HSE06 run on K7NbAs4 (Pmn21), neutral K vacancy (3-fold site), 24-atom cell, from the pure elements (remark: doubtful: it includes the strain energy of another functional's geometry) finished: defect formation energy = 1.22 eV
GGA-PBEsol run on Ni2Sb2Sr (P4/nmm, no. 129), neutral vacant nickel site (VNi) (4-fold site), 30-site supercell, all Δμ = 0 relative to the elemental phases finished: defect formation energy = 0.35 eV
r²SCAN run on In2Se4SnY (P2/m, no. 10), neutral selenium on the tin site (SeSn), 32-site supercell, all Δμ = 0 relative to the elemental phases (remark: doubtful: the cell's symmetry or starting geometry may have kept it from a lower structure) finished: defect formation energy = 1.28 eV
GGA-PBEsol run on CuNi5Te8 (I-4m2, no. 119), neutral interstitial nitrogen atom (N_i), 28-site supercell, all Δμ = 0 relative to the elemental phases finished: defect formation energy = 2.58 eV
BEEF-vdW run on Ra2MgF6 (I4/mmm), neutral F vacancy (2-fold site), 45-atom cell, from the pure elements (remark: doubtful: it includes the strain energy of another functional's geometry) finished: defect formation energy = 6.82 eV
PET-OMAD-S (machine-learned potential) run on Mg9SrY2 (R-3m, no. 166), neutral vacant strontium site (VSr), 48-site supercell, all Δμ = 0 relative to the elemental phases finished: defect formation energy = 2.06 eV
r²SCAN+D3(BJ)-ATM run on Hf2SnSe6 (C2/m), neutral Se vacancy (next to 3 Hf), 27-atom cell, from the pure elements finished: defect formation energy = 2.87 eV
HSE06 run on Al2GaInP4 (P-4m2, no. 115), neutral vacant aluminum site (VAl) (site 1 of 3), 32-site supercell, all Δμ = 0 relative to the elemental phases (remark: doubtful: it includes the strain energy of another functional's geometry) finished: defect formation energy = 5.86 eV
PET-OMat-S (machine-learned potential) run on AlAsGaSb (P-4m2, no. 115), neutral vacant aluminum site (VAl) (next to 4 Sb), 32-site supercell, all Δμ = 0 relative to the elemental phases finished: defect formation energy = 1.97 eV
r²SCAN run on BRh6Sc2 (Fm-3m, no. 225), neutral scandium on the rhodium site (ScRh), 36-site supercell, all Δμ = 0 relative to the elemental phases finished: defect formation energy = -0.09 eV
MACE-MPA-0 (machine-learned potential) run on AgAuMgZr (F-43m, no. 216), neutral silver on the magnesium site (AgMg), 32-site supercell, all Δμ = 0 relative to the elemental phases finished: defect formation energy = 0.66 eV
r²SCAN run on Ag5MgSc4 (P4/mmm, no. 123), neutral vacant silver site (VAg) (site 3 of 3), 40-site supercell, all Δμ = 0 relative to the elemental phases finished: defect formation energy = 1.46 eV
GGA-PBEsol run on Ni3Si2Sr (P63/mmc, no. 194), neutral nickel on the silicon site (NiSi), 36-site supercell, all Δμ = 0 relative to the elemental phases finished: defect formation energy = 2.15 eV
r²SCAN+SOC run on LaS2Y (R-3m, no. 166), neutral vacant lanthanum site (VLa), 28-site supercell, all Δμ = 0 relative to the elemental phases finished: defect formation energy = 1.76 eV
HSE06 run on Al5W2 (P4/mbm, no. 127), neutral aluminum on the tungsten site (AlW), W-rich limit, 42-atom supercell (remark: doubtful: it includes the strain energy of another functional's geometry) finished: defect formation energy = 0.11 eV
r²SCAN run on CsMnCl3 (Pm-3m), neutral Cs vacancy, 40-atom cell, from the pure elements (remark: doubtful: it includes the strain energy of another functional's geometry) finished: defect formation energy = 5.21 eV
GGA-PBEsol run on Ga3Y5 (C2/m, no. 12), neutral vacant yttrium site (VY) (site 4 of 4), Y-rich limit, 32-atom supercell finished: defect formation energy = 2.74 eV
LDA run on Al2CaSi2 (P63/mmc, no. 194), neutral interstitial aluminum (Al_i), 30-site supercell, all Δμ = 0 relative to the elemental phases (remark: doubtful: it includes the strain energy of another functional's geometry) finished: defect formation energy = 0.93 eV
SevenNet-0 (machine-learned potential) run on BaCuO2 (P3121, no. 152), neutral vacant oxygen site (VO), 36-site supercell, all Δμ = 0 relative to the elemental phases finished: defect formation energy = 1.80 eV
GGA-PBEsol run on TiNiSi-type AlPdY, neutral interstitial aluminum (Al_i), 24-site supercell, all Δμ = 0 relative to the elemental phases finished: defect formation energy = 2.05 eV
r²SCAN run on Ba2Sr2Pd (P4/mmm), neutral Pd vacancy, 30-atom cell, from the pure elements finished: defect formation energy = 1.21 eV
rMS-RPBEl run on AlGa3In4Sb8 (Cm, no. 8), neutral interstitial oxygen atom (O_i), 32-site supercell, all Δμ = 0 relative to the elemental phases (remark: doubtful: it includes the strain energy of another functional's geometry) finished: defect formation energy = -1.95 eV
r²SCAN run on AgIn2Mg9 (P4/mmm, no. 123), neutral silver on the indium site (AgIn), 48-site supercell, all Δμ = 0 relative to the elemental phases finished: defect formation energy = 0.21 eV
PBEsol+D3(BJ) run on Ga8AsSb7 (Amm2), neutral Sb vacancy (site 2 of 4), 32-atom cell, from the pure elements (remark: doubtful: it includes the strain energy of another functional's geometry) finished: defect formation energy = 2.90 eV